Relaxed structures from a DFT study of Si on Ga's site next to interstitial N in GaN (P63mc)

They can include metastable forms and reference structures, such as a clean host or a free molecule. Learned potentials proposed many of the starting structures, and made any amorphous part.

A periodic cell (Ga149N151Si, charge +2, net moment 2 μB), relaxed in r2SCAN:
301
Lattice="15.919 0 0 -7.9595 13.7863 0 0 0 15.5531" pbc="T T T"
Ga 0.015 1.829 0.026
Ga 3.19 1.836 0.005
Ga 6.367 1.837 -0.001
Ga 9.544 1.835 0.004
Ga 12.737 1.832 -0.001
Ga -1.586 4.596 -0.001
Ga 1.606 4.599 0.017
Ga 4.779 4.596 0.002
Ga -3.186 7.36 0.004
Ga 0.009 7.359 0.013
Ga 3.186 7.354 0.003
Ga -4.775 10.111 -0.001
Ga -1.591 10.111 0.002
Ga 1.592 10.109 0.005
Ga 4.775 10.106 0.003
Ga 7.96 10.106 0.002
Ga -6.363 12.862 0.005
Ga -3.182 12.866 0
Ga -0.001 12.865 0.002
Ga 3.182 12.855 0.013
Ga 6.371 12.853 0.017
N 7.951 4.598 1.942
N 11.136 4.599 1.946
N 6.362 7.355 1.948
N 9.544 7.357 1.943
N 0.001 1.837 1.974
N 3.182 1.839 1.958
N 6.365 1.838 1.952
N 9.546 1.836 1.953
N 12.734 1.836 1.953
N -1.591 4.597 1.953
N 1.592 4.598 1.966
N 4.772 4.597 1.954
N -3.185 7.357 1.953
N 0 7.355 1.963
N 3.181 7.354 1.955
N -4.778 10.111 1.952
N -1.593 10.11 1.954
N 1.589 10.111 1.958
N 4.772 10.111 1.955
N 7.956 10.112 1.954
N -6.369 12.867 1.958
N -3.185 12.867 1.953
N -0.001 12.867 1.955
N 3.182 12.865 1.963
N 6.365 12.865 1.966
Ga 1.597 0.916 2.599
Ga 4.774 0.918 2.591
Ga 7.951 0.916 2.589
Ga 11.136 0.916 2.582
Ga 14.327 0.915 2.59
Ga 0.003 3.677 2.59
Ga 3.185 3.675 2.596
Ga 6.361 3.676 2.585
Ga 9.535 3.675 2.567
Ga 12.732 3.678 2.555
Ga -1.593 6.44 2.582
Ga 1.594 6.438 2.597
Ga 4.772 6.436 2.589
Ga 7.952 6.438 2.579
Ga 11.136 6.448 2.567
Ga -3.186 9.198 2.589
Ga -0.002 9.195 2.596
Ga 3.182 9.191 2.593
Ga 6.364 9.192 2.589
Ga 9.548 9.196 2.585
Ga -4.776 11.949 2.591
Ga -1.595 11.949 2.59
Ga 1.587 11.947 2.596
Ga 4.773 11.944 2.597
Ga 7.96 11.947 2.596
N 4.771 0.92 4.545
N 7.954 0.92 4.544
N 11.139 0.924 4.548
N 6.357 3.677 4.54
N 9.528 3.674 4.523
N 12.722 3.683 4.518
N -1.599 6.434 4.548
N 4.768 6.436 4.543
N 7.95 6.439 4.534
N 11.133 6.454 4.523
N -3.187 9.194 4.544
N 3.179 9.193 4.547
N 6.361 9.195 4.543
N 9.545 9.199 4.54
N -1.595 11.949 4.545
N -4.779 11.951 4.545
N 1.587 0.922 4.553
N 14.319 0.926 4.556
N -0.01 3.679 4.556
N 3.174 3.677 4.55
N 1.585 6.436 4.552
N -0.005 9.19 4.552
N 1.59 11.952 4.552
N 4.77 11.952 4.552
N 7.953 11.955 4.55
Ga 12.727 1.842 5.123
Ga -1.6 4.6 5.123
Ga 11.108 4.615 5.069
Ga 0.001 1.837 5.182
Ga 3.183 1.838 5.184
Ga 6.361 1.839 5.178
Ga 9.538 1.838 5.169
Ga 1.589 4.601 5.182
Ga 4.767 4.6 5.177
Ga 7.94 4.604 5.163
Ga -3.19 7.363 5.169
Ga -0.002 7.355 5.183
Ga 3.18 7.356 5.183
Ga 6.357 7.358 5.176
Ga 9.534 7.365 5.163
Ga -4.781 10.115 5.178
Ga -1.596 10.114 5.182
Ga 1.589 10.111 5.183
Ga 4.77 10.111 5.183
Ga 7.951 10.114 5.177
Ga -6.369 12.867 5.184
Ga -3.187 12.868 5.182
Ga -0.006 12.867 5.182
Ga 3.18 12.867 5.183
Ga 6.361 12.866 5.182
N 11.194 4.566 7.037
N -0.01 1.844 7.144
N 3.178 1.84 7.138
N 6.366 1.841 7.133
N 9.551 1.844 7.132
N 12.72 2.006 7.145
N -1.746 4.524 7.145
N 1.552 4.594 7.14
N 4.764 4.599 7.131
N 7.961 4.603 7.121
N -3.19 7.35 7.132
N -0.027 7.325 7.144
N 9.545 7.346 7.121
N 3.171 7.353 7.138
N 6.358 7.357 7.131
N -4.779 10.109 7.133
N -1.596 10.108 7.136
N 1.587 10.112 7.138
N 4.769 10.12 7.138
N 7.95 10.117 7.131
N -6.372 12.871 7.138
N -3.186 12.868 7.135
N -0.001 12.871 7.136
N 3.193 12.904 7.144
N 6.348 12.901 7.14
Si 12.651 3.724 7.476
Ga 9.526 3.67 7.744
Ga 11.136 6.459 7.744
Ga 1.597 0.915 7.78
Ga 4.774 0.918 7.773
Ga 7.949 0.917 7.774
Ga 11.132 0.946 7.783
Ga 14.332 0.94 7.783
Ga -0.016 3.661 7.782
Ga 3.174 3.676 7.769
Ga 6.356 3.677 7.764
Ga -1.621 6.429 7.783
Ga 1.586 6.434 7.78
Ga 4.767 6.437 7.773
Ga 7.945 6.441 7.767
Ga -3.188 9.2 7.774
Ga -0.008 9.189 7.77
Ga 3.179 9.193 7.776
Ga 6.36 9.196 7.773
Ga 9.544 9.2 7.764
Ga -4.776 11.949 7.773
Ga -1.594 11.949 7.774
Ga 1.59 11.955 7.77
Ga 4.772 11.952 7.78
Ga 7.955 11.956 7.769
N 12.359 3.893 9.23
N 1.605 0.911 9.732
N 4.784 0.913 9.726
N 7.971 0.92 9.727
N 11.161 0.922 9.738
N 14.375 0.856 9.732
N 0.078 3.665 9.732
N 3.209 3.667 9.721
N 6.353 3.67 9.716
N 9.491 3.674 9.7
N -1.586 6.416 9.738
N 1.594 6.433 9.734
N 4.772 6.434 9.726
N 7.95 6.438 9.721
N 11.114 6.486 9.7
N -3.179 9.18 9.727
N -0.001 9.195 9.723
N 3.181 9.192 9.728
N 6.365 9.193 9.726
N 9.549 9.206 9.716
N -4.767 11.943 9.726
N -1.589 11.946 9.727
N 1.588 11.946 9.723
N 4.777 11.945 9.734
N 7.98 11.931 9.721
N 13.189 3.414 10.061
Ga 0.032 1.819 10.391
Ga 3.199 1.831 10.371
Ga 6.369 1.834 10.366
Ga 9.549 1.836 10.38
Ga 1.667 4.6 10.378
Ga 4.78 4.598 10.368
Ga 7.901 4.604 10.365
Ga 10.904 4.733 10.386
Ga -3.184 7.355 10.38
Ga 0.022 7.381 10.375
Ga 3.189 7.359 10.372
Ga 6.356 7.359 10.367
Ga 9.514 7.398 10.365
Ga -4.772 10.11 10.366
Ga -1.592 10.113 10.37
Ga 1.592 10.109 10.368
Ga 4.773 10.102 10.372
Ga 7.959 10.104 10.368
Ga 3.169 12.833 10.375
Ga 6.4 12.799 10.378
Ga -6.354 12.857 10.371
Ga -3.179 12.864 10.368
Ga -0.003 12.865 10.37
Ga 12.787 1.534 10.524
Ga -1.304 4.702 10.523
N 0.006 1.834 12.337
N 3.19 1.837 12.322
N 6.372 1.838 12.317
N 9.56 1.835 12.323
N 1.607 4.593 12.328
N 4.783 4.595 12.319
N 7.966 4.593 12.313
N 11.158 4.586 12.279
N -3.177 7.346 12.323
N 9.556 7.347 12.313
N 0.005 7.354 12.324
N 3.186 7.352 12.322
N 6.369 7.352 12.317
N -4.773 10.105 12.317
N -1.589 10.107 12.32
N 1.594 10.108 12.319
N 4.777 10.107 12.322
N 7.963 10.102 12.319
N -6.364 12.862 12.322
N -3.18 12.865 12.32
N 0.003 12.865 12.32
N 3.184 12.861 12.324
N 6.377 12.854 12.328
N 12.746 1.786 12.404
N -1.542 4.611 12.404
Ga 12.754 3.665 12.949
Ga 1.61 0.908 12.97
Ga 4.781 0.915 12.962
Ga 7.955 0.914 12.962
Ga 11.12 0.893 13.006
Ga 14.368 0.886 13.016
Ga 0.048 3.657 13.016
Ga 3.201 3.672 12.971
Ga 6.369 3.672 12.963
Ga 9.547 3.667 12.965
Ga 1.6 6.435 12.971
Ga 4.778 6.433 12.963
Ga 7.957 6.435 12.958
Ga 11.148 6.441 12.965
Ga -1.581 6.466 13.006
Ga -3.182 9.197 12.962
Ga 0.004 9.197 12.967
Ga 3.185 9.19 12.965
Ga 6.369 9.188 12.963
Ga 9.555 9.191 12.963
Ga -4.77 11.945 12.962
Ga -1.591 11.947 12.963
Ga 1.588 11.941 12.967
Ga 4.778 11.939 12.971
Ga 7.972 11.934 12.971
N 1.597 0.915 14.92
N 4.778 0.917 14.913
N 7.959 0.918 14.912
N 11.138 0.912 14.939
N 14.34 0.911 14.947
N 0.013 3.668 14.947
N 3.188 3.674 14.92
N 6.369 3.675 14.911
N 9.555 3.675 14.908
N 12.738 3.674 14.901
N -1.589 6.441 14.939
N 1.592 6.432 14.92
N 4.775 6.433 14.913
N 7.959 6.434 14.906
N 11.145 6.43 14.908
N -3.183 9.191 14.912
N 0.001 9.191 14.917
N 3.183 9.191 14.916
N 6.368 9.191 14.913
N 9.553 9.19 14.911
N -4.774 11.946 14.913
N -1.59 11.947 14.913
N 1.592 11.946 14.917
N 4.777 11.948 14.92
N 7.963 11.945 14.92
Ga 7.955 4.598 15.545
Ga 11.144 4.595 15.546
Ga 6.365 7.354 15.55
Ga 9.547 7.354 15.545

A periodic cell (Ga149N151Si, charge +1, net moment 1 μB), relaxed in r2SCAN:
301
Lattice="15.919 0 0 -7.9595 13.7863 0 0 0 15.5531" pbc="T T T"
Ga 12.759 1.852 0.008
Ga 1.584 4.547 0.014
Ga -1.592 4.566 0.009
Ga 4.777 4.594 -0.001
Ga 11.138 4.598 0.004
Ga 0.003 7.342 0.005
Ga 6.366 7.353 -0.001
Ga 1.596 10.107 0.001
Ga 7.961 10.109 -0.001
Ga 3.193 12.869 0.004
Ga 6.405 12.897 0.013
N 0.421 1.598 1.424
N 3.271 1.832 1.926
N 6.387 1.843 1.941
N 9.523 1.847 1.945
N -3.206 7.371 1.946
N 3.182 7.353 1.949
N -4.77 10.091 1.941
N 4.774 10.111 1.949
N -6.32 12.798 1.925
N -3.166 12.857 1.945
N 12.641 1.851 1.953
N 1.567 4.59 1.966
N 4.761 4.595 1.951
N 7.947 4.602 1.95
N 11.124 4.607 1.956
N -1.648 4.668 1.954
N -0.003 7.355 1.958
N 6.361 7.357 1.951
N 9.539 7.36 1.95
N -1.588 10.105 1.95
N 1.594 10.108 1.953
N 7.953 10.124 1.951
N 0.006 12.866 1.95
N 3.179 12.868 1.958
N 6.359 12.891 1.965
N -0.466 2.107 2.308
Ga 1.78 0.812 2.552
Ga 4.832 0.906 2.588
Ga 7.956 0.916 2.591
Ga 11.076 0.918 2.6
Ga 3.176 3.667 2.594
Ga 6.361 3.678 2.587
Ga 9.534 3.683 2.593
Ga 12.705 3.693 2.606
Ga 4.773 6.434 2.592
Ga 7.951 6.438 2.591
Ga 11.129 6.445 2.593
Ga -1.624 6.491 2.6
Ga 1.598 6.452 2.597
Ga -3.184 9.195 2.591
Ga 0.004 9.195 2.595
Ga 3.183 9.191 2.591
Ga 6.366 9.193 2.592
Ga 9.546 9.196 2.587
Ga -4.737 11.906 2.588
Ga -1.578 11.94 2.59
Ga 1.59 11.942 2.595
Ga 4.762 11.933 2.597
Ga 7.964 11.96 2.594
Ga 14.091 0.856 2.727
Ga -0.061 3.91 2.732
N 1.571 0.932 4.481
N 4.771 0.919 4.539
N 7.949 0.919 4.544
N 3.172 3.68 4.543
N 6.361 3.677 4.54
N 9.541 3.679 4.546
N 1.59 6.443 4.549
N 4.771 6.436 4.544
N 7.953 6.437 4.544
N 11.136 6.441 4.546
N -3.189 9.2 4.544
N -0.002 9.194 4.547
N 3.181 9.192 4.543
N 6.363 9.194 4.544
N 9.547 9.197 4.54
N -1.592 11.948 4.542
N 1.588 11.948 4.547
N 4.767 11.945 4.548
N -4.778 11.953 4.538
N 7.95 11.957 4.543
N 11.121 0.922 4.553
N 14.265 0.901 4.639
N -0.014 3.74 4.642
N 12.725 3.682 4.558
N -1.605 6.451 4.553
Ga 3.176 1.842 5.171
Ga 6.362 1.841 5.185
Ga 9.532 1.843 5.193
Ga -0.026 1.853 5.158
Ga 12.687 1.855 5.234
Ga -1.63 4.629 5.234
Ga 1.606 4.621 5.223
Ga 4.774 4.598 5.181
Ga 7.951 4.6 5.184
Ga 11.126 4.605 5.19
Ga -3.197 7.367 5.193
Ga -0.005 7.359 5.192
Ga 3.184 7.359 5.189
Ga 6.363 7.355 5.185
Ga 9.543 7.358 5.184
Ga -4.781 10.113 5.184
Ga -1.594 10.112 5.186
Ga 1.59 10.111 5.188
Ga 4.77 10.107 5.188
Ga 7.956 10.111 5.181
Ga 6.353 12.843 5.222
Ga -6.375 12.872 5.17
Ga -3.183 12.866 5.18
Ga -0.003 12.868 5.186
Ga 3.175 12.868 5.192
N -0.005 1.841 7.12
N 3.178 1.839 7.121
N 6.365 1.841 7.134
N 9.544 1.841 7.143
N 4.774 4.597 7.133
N 7.954 4.598 7.136
N 11.134 4.601 7.142
N -3.19 7.358 7.144
N -0.003 7.353 7.144
N 3.182 7.356 7.141
N 6.364 7.355 7.137
N 9.546 7.356 7.136
N -4.78 10.111 7.134
N -1.594 10.11 7.137
N 1.591 10.11 7.14
N 4.772 10.11 7.14
N 7.957 10.111 7.133
N -6.371 12.872 7.121
N -3.183 12.867 7.129
N -0.001 12.868 7.137
N 3.181 12.869 7.144
N 12.716 1.849 7.17
N -1.611 4.607 7.171
N 1.597 4.605 7.162
N 6.362 12.858 7.16
Ga 1.587 0.922 7.761
Ga 4.775 0.918 7.763
Ga 7.954 0.919 7.778
Ga 11.128 0.917 7.792
Ga 14.319 0.92 7.767
Ga -0.005 3.682 7.767
Ga 3.188 3.678 7.775
Ga 6.365 3.679 7.775
Ga 9.543 3.68 7.781
Ga 12.718 3.686 7.8
Ga -1.598 6.447 7.792
Ga 1.592 6.444 7.789
Ga 4.773 6.435 7.777
Ga 7.955 6.436 7.776
Ga 11.136 6.439 7.781
Ga -3.187 9.196 7.778
Ga -0.001 9.194 7.779
Ga 3.182 9.192 7.782
Ga 6.365 9.192 7.777
Ga 9.548 9.192 7.774
Ga -4.776 11.949 7.763
Ga -1.592 11.948 7.773
Ga 1.589 11.948 7.779
Ga 4.767 11.943 7.789
Ga 7.96 11.944 7.774
N 1.597 0.916 9.715
N 4.782 0.916 9.715
N 7.961 0.918 9.73
N 11.14 0.917 9.742
N 14.323 0.918 9.722
N -0.001 3.68 9.722
N 3.187 3.678 9.725
N 6.367 3.677 9.728
N 9.55 3.677 9.734
N 12.73 3.679 9.748
N -1.592 6.437 9.742
N 1.592 6.436 9.74
N 4.774 6.434 9.731
N 7.958 6.434 9.729
N 11.142 6.434 9.734
N -3.182 9.19 9.73
N 0.002 9.19 9.732
N 3.185 9.19 9.736
N 6.366 9.191 9.731
N 9.551 9.191 9.727
N -4.77 11.944 9.715
N -1.588 11.946 9.725
N 1.593 11.947 9.732
N 4.773 11.946 9.739
N 7.959 11.944 9.725
Ga 0 1.838 10.327
Ga 3.197 1.84 10.341
Ga -6.363 12.855 10.34
Ga 6.37 1.838 10.362
Ga 9.549 1.839 10.373
Ga 12.732 1.838 10.365
Ga -1.593 4.598 10.365
Ga 1.594 4.595 10.359
Ga 4.779 4.597 10.366
Ga 7.958 4.597 10.368
Ga 11.137 4.599 10.376
Ga -3.186 7.354 10.373
Ga 0.001 7.356 10.375
Ga 3.185 7.353 10.375
Ga 6.367 7.353 10.368
Ga 9.549 7.353 10.368
Ga -4.775 10.107 10.362
Ga -1.59 10.109 10.367
Ga 1.592 10.109 10.371
Ga 4.776 10.108 10.374
Ga 7.959 10.106 10.366
Ga -3.179 12.864 10.354
Ga 0.002 12.866 10.366
Ga 3.182 12.864 10.375
Ga 6.368 12.865 10.358
N 0.011 1.831 12.279
N 3.206 1.84 12.293
N 6.376 1.837 12.316
N 9.559 1.838 12.326
N 12.743 1.837 12.327
N -1.587 4.588 12.327
N 1.591 4.587 12.321
N 4.777 4.594 12.321
N 7.96 4.595 12.322
N 11.145 4.594 12.329
N -3.18 7.346 12.327
N 0.004 7.348 12.328
N 3.182 7.348 12.33
N 6.367 7.353 12.322
N 9.552 7.352 12.322
N -4.771 10.103 12.316
N -1.587 10.105 12.32
N 1.595 10.108 12.325
N 4.778 10.113 12.33
N 7.961 10.109 12.32
N -6.359 12.846 12.293
N -3.176 12.862 12.308
N 0.006 12.864 12.32
N 3.189 12.865 12.328
N 6.374 12.871 12.321
Ga 1.62 0.902 12.847
Ga 4.79 0.911 12.942
Ga 14.34 0.923 12.914
Ga 0.003 3.662 12.914
Ga 3.19 3.674 12.948
Ga -4.762 11.939 12.942
Ga 7.964 11.944 12.948
Ga 7.966 0.915 12.955
Ga 11.148 0.916 12.959
Ga 6.37 3.675 12.956
Ga 9.55 3.676 12.962
Ga 12.734 3.677 12.959
Ga -1.587 6.43 12.96
Ga 1.592 6.426 12.964
Ga 4.778 6.432 12.96
Ga 7.959 6.433 12.96
Ga 11.143 6.434 12.962
Ga -3.178 9.186 12.955
Ga 0.004 9.188 12.961
Ga 3.185 9.189 12.963
Ga 6.37 9.189 12.96
Ga 9.554 9.189 12.956
Ga -1.584 11.943 12.954
Ga 1.596 11.945 12.961
Ga 4.781 11.951 12.964
N 1.557 0.939 14.794
N 4.775 0.911 14.896
N 7.971 0.915 14.908
N 11.18 0.921 14.914
N 14.476 0.999 14.909
N 0.005 3.505 14.909
N 3.18 3.669 14.908
N 6.366 3.673 14.91
N 9.553 3.675 14.915
N 12.74 3.673 14.918
N -1.575 6.399 14.915
N 1.58 6.389 14.923
N 4.774 6.429 14.914
N 7.958 6.434 14.913
N 11.145 6.432 14.915
N -3.175 9.182 14.908
N 0.007 9.179 14.915
N 3.189 9.187 14.917
N 6.37 9.194 14.913
N 9.553 9.194 14.91
N -1.582 11.942 14.908
N 1.605 11.947 14.915
N -4.769 11.952 14.896
N 4.807 11.98 14.923
N 7.964 11.955 14.908
Si 0.106 1.775 15.33
Ga 3.197 1.84 15.527
Ga 6.375 1.835 15.543
Ga 9.562 1.838 15.548
Ga -3.179 7.343 15.548
Ga 3.18 7.341 15.55
Ga -4.769 10.104 15.543
Ga 4.783 10.119 15.549
Ga -6.362 12.855 15.527
Ga -3.172 12.86 15.544
Ga 7.957 4.596 15.551
Ga 9.55 7.354 15.551
Ga -1.585 10.103 15.55
Ga 0.009 12.864 15.55

A periodic cell (Ga149N151Si), relaxed in r2SCAN:
301
Lattice="15.919 0 0 -7.9595 13.7863 0 0 0 15.5531" pbc="T T T"
Ga 12.761 1.853 0.011
Ga 1.576 4.54 0.02
Ga -1.592 4.565 0.011
Ga 4.77 4.59 0
Ga 7.955 4.595 0
Ga 11.14 4.597 0.006
Ga 0.001 7.34 0.005
Ga 6.363 7.354 0
Ga 9.549 7.356 0
Ga 1.596 10.107 0.001
Ga 7.96 10.117 0
Ga 3.195 12.872 0.005
Ga 6.407 12.908 0.02
N 0.475 1.562 1.409
N 3.295 1.832 1.931
N 6.394 1.841 1.941
N 9.523 1.846 1.945
N 12.633 1.847 1.947
N -1.651 4.679 1.947
N -3.205 7.372 1.945
N 3.179 7.352 1.949
N -4.766 10.084 1.941
N 4.773 10.113 1.949
N -6.308 12.773 1.931
N -3.162 12.854 1.946
N 1.563 4.588 1.965
N 4.761 4.596 1.951
N 7.947 4.602 1.951
N 11.126 4.605 1.956
N -0.003 7.357 1.957
N 6.359 7.357 1.952
N 9.539 7.359 1.951
N -1.586 10.104 1.951
N 1.594 10.108 1.953
N 7.951 10.122 1.952
N 0.008 12.864 1.951
N 3.178 12.866 1.957
N 6.359 12.895 1.965
Ga 1.757 0.823 2.533
N -0.361 2.046 2.477
Ga 4.835 0.907 2.591
Ga 7.959 0.916 2.591
Ga 11.085 0.919 2.598
Ga 3.169 3.659 2.591
Ga 6.359 3.677 2.586
Ga 9.538 3.681 2.591
Ga 12.722 3.683 2.597
Ga 1.592 6.438 2.596
Ga 4.77 6.432 2.591
Ga 7.951 6.438 2.59
Ga 11.132 6.442 2.591
Ga -1.622 6.483 2.598
Ga -3.182 9.192 2.591
Ga 0.005 9.192 2.595
Ga 3.184 9.19 2.59
Ga 6.366 9.195 2.591
Ga 9.546 9.198 2.586
Ga -4.736 11.902 2.591
Ga -1.577 11.939 2.59
Ga 1.593 11.942 2.595
Ga 4.771 11.945 2.596
Ga 7.967 11.969 2.591
Ga 14.141 0.898 2.71
Ga -0.076 3.847 2.71
N 1.613 0.906 4.485
N 4.784 0.915 4.542
N 7.95 0.917 4.544
N 3.172 3.679 4.543
N 6.361 3.677 4.54
N 9.539 3.679 4.545
N 1.593 6.449 4.548
N 4.771 6.436 4.544
N 7.952 6.437 4.544
N 11.134 6.442 4.545
N -3.187 9.199 4.544
N -0.001 9.194 4.547
N 3.181 9.192 4.543
N 6.363 9.193 4.544
N 9.547 9.196 4.54
N -4.769 11.942 4.542
N -1.589 11.946 4.543
N 1.588 11.947 4.547
N 4.763 11.938 4.548
N 7.95 11.956 4.543
N 11.111 0.921 4.553
N 14.229 0.886 4.649
N 12.723 3.683 4.554
N -0.021 3.777 4.649
N -1.61 6.46 4.553
Ga -0.025 1.852 5.02
Ga 3.18 1.835 5.167
Ga 6.365 1.84 5.185
Ga 9.531 1.842 5.191
Ga 12.684 1.852 5.23
Ga -1.63 4.632 5.23
Ga 1.599 4.621 5.216
Ga 4.769 4.595 5.178
Ga 7.95 4.6 5.182
Ga 11.129 4.603 5.184
Ga -3.198 7.367 5.191
Ga -0.005 7.356 5.189
Ga 3.183 7.359 5.187
Ga 6.362 7.355 5.183
Ga 9.542 7.358 5.182
Ga -4.78 10.11 5.185
Ga -1.593 10.11 5.185
Ga 1.591 10.11 5.186
Ga 4.769 10.107 5.187
Ga 7.956 10.115 5.178
Ga 6.349 12.847 5.216
Ga -6.368 12.871 5.167
Ga -3.181 12.865 5.179
Ga -0.002 12.867 5.185
Ga 3.177 12.869 5.189
N -0.004 1.84 7.066
N 3.183 1.84 7.121
N 6.366 1.841 7.136
N 9.542 1.841 7.144
N 4.775 4.598 7.132
N 7.953 4.599 7.136
N 11.13 4.602 7.14
N -3.192 7.359 7.144
N -0.004 7.354 7.143
N 3.181 7.356 7.141
N 6.363 7.355 7.137
N 9.545 7.356 7.136
N -4.779 10.109 7.136
N -1.594 10.109 7.138
N 1.591 10.11 7.14
N 4.771 10.109 7.141
N 7.956 10.108 7.132
N -6.37 12.866 7.121
N -3.182 12.865 7.131
N -0.001 12.868 7.138
N 3.18 12.869 7.143
N 12.709 1.852 7.172
N -1.618 4.61 7.172
N 1.6 4.607 7.159
N 6.361 12.853 7.16
Ga 1.574 0.929 7.733
Ga 14.331 0.929 7.735
Ga -0.007 3.667 7.735
Ga 4.773 0.918 7.761
Ga 7.954 0.919 7.778
Ga 11.13 0.918 7.79
Ga 3.186 3.677 7.769
Ga 6.364 3.679 7.773
Ga 9.543 3.68 7.778
Ga 12.716 3.687 7.797
Ga -1.599 6.445 7.79
Ga 1.59 6.44 7.786
Ga 4.772 6.435 7.776
Ga 7.954 6.436 7.775
Ga 11.135 6.439 7.778
Ga -3.187 9.195 7.778
Ga -0.001 9.192 7.778
Ga 3.182 9.191 7.781
Ga 6.364 9.193 7.776
Ga 9.547 9.192 7.773
Ga -1.592 11.948 7.773
Ga 1.59 11.948 7.778
Ga 4.769 11.945 7.786
Ga 7.96 11.945 7.769
Ga -4.777 11.95 7.761
N 1.595 0.917 9.698
N 4.782 0.916 9.714
N 7.96 0.918 9.731
N 11.137 0.916 9.741
N 14.323 0.919 9.703
N -0.003 3.679 9.703
N 3.186 3.679 9.722
N 6.366 3.677 9.728
N 9.548 3.678 9.733
N 12.727 3.681 9.746
N -1.593 6.439 9.741
N 1.591 6.437 9.738
N 4.774 6.434 9.731
N 7.957 6.435 9.73
N 11.14 6.435 9.733
N -3.183 9.19 9.731
N 0.001 9.191 9.732
N 3.184 9.19 9.736
N 6.365 9.191 9.731
N 9.549 9.191 9.728
N -4.77 11.944 9.714
N -1.589 11.946 9.726
N 1.592 11.946 9.732
N 4.772 11.946 9.738
N 7.958 11.944 9.722
Ga -0.002 1.839 10.315
Ga 3.191 1.838 10.332
Ga -6.365 12.86 10.332
Ga 6.368 1.838 10.362
Ga 9.549 1.84 10.372
Ga 12.736 1.837 10.356
Ga -1.591 4.595 10.356
Ga 1.588 4.592 10.351
Ga 4.775 4.596 10.366
Ga 7.956 4.597 10.368
Ga 11.136 4.599 10.375
Ga -3.187 7.353 10.372
Ga 0 7.355 10.374
Ga 3.183 7.352 10.374
Ga 6.365 7.353 10.368
Ga 9.548 7.354 10.368
Ga -4.776 10.109 10.362
Ga -1.591 10.109 10.367
Ga 1.592 10.109 10.371
Ga 4.775 10.11 10.374
Ga 7.958 10.109 10.366
Ga -3.181 12.865 10.354
Ga 0.001 12.866 10.367
Ga 3.182 12.865 10.374
Ga 6.368 12.871 10.351
N 0.008 1.833 12.265
N 3.204 1.841 12.283
N 6.374 1.837 12.316
N 9.557 1.839 12.325
N 12.742 1.837 12.318
N -1.588 4.589 12.318
N 1.588 4.587 12.315
N 4.774 4.594 12.32
N 7.958 4.596 12.322
N 11.142 4.596 12.327
N -3.182 7.347 12.325
N 0.003 7.349 12.326
N 3.181 7.349 12.329
N 6.366 7.353 12.322
N 9.55 7.353 12.322
N -4.772 10.104 12.316
N -1.587 10.106 12.32
N 1.594 10.108 12.324
N 4.777 10.114 12.329
N 7.959 10.111 12.32
N -6.36 12.847 12.283
N -3.177 12.863 12.308
N 0.005 12.864 12.32
N 3.188 12.866 12.326
N 6.373 12.874 12.315
Ga 1.615 0.905 12.846
Ga 4.784 0.913 12.944
Ga 14.341 0.928 12.916
Ga -0.001 3.659 12.916
Ga 3.184 3.671 12.948
Ga -4.767 11.943 12.944
Ga 7.964 11.95 12.948
Ga 7.964 0.916 12.957
Ga 11.149 0.918 12.958
Ga 6.367 3.675 12.958
Ga 9.549 3.677 12.963
Ga 12.734 3.676 12.956
Ga -1.588 6.428 12.958
Ga 1.59 6.423 12.964
Ga 4.776 6.431 12.962
Ga 7.958 6.434 12.961
Ga 11.141 6.434 12.963
Ga -3.18 9.187 12.957
Ga 0.003 9.187 12.962
Ga 3.185 9.19 12.964
Ga 6.369 9.191 12.962
Ga 9.552 9.192 12.958
Ga -1.587 11.944 12.955
Ga 1.596 11.946 12.962
Ga 4.784 11.955 12.964
N 1.554 0.94 14.778
N 4.771 0.912 14.896
N 7.969 0.915 14.908
N 11.177 0.922 14.91
N 14.467 1.003 14.901
N -0.004 3.512 14.902
N 3.176 3.667 14.905
N 6.363 3.673 14.911
N 9.551 3.676 14.915
N 12.736 3.675 14.911
N -1.578 6.402 14.91
N 1.578 6.388 14.921
N 4.773 6.429 14.914
N 7.957 6.435 14.913
N 11.143 6.433 14.915
N -3.176 9.184 14.908
N 0.006 9.18 14.915
N 3.189 9.188 14.917
N 6.37 9.195 14.914
N 9.551 9.195 14.911
N -1.583 11.942 14.908
N 1.604 11.947 14.915
N -4.772 11.955 14.896
N 4.808 11.982 14.921
N 7.963 11.958 14.905
Si 0.1 1.78 15.363
Ga 3.181 1.836 15.538
Ga 6.37 1.833 15.545
Ga 9.562 1.838 15.549
Ga -3.178 7.343 15.549
Ga -4.771 10.109 15.545
Ga -6.367 12.87 15.539
Ga -3.176 12.862 15.546
Ga 3.176 7.339 15.551
Ga -1.586 10.104 15.551
Ga 4.783 10.123 15.551
Ga 0.008 12.864 15.551
